LaNbGa (space group P4/nmm) was studied in r²SCAN, where its mean interband ε2 from 800 to 2500 nm equals 32.
tetragonal AuGe2Y2 (space group P4/mbm) was studied in r²SCAN, where its mean interband ε2 from 800 to 2500 nm equals 20.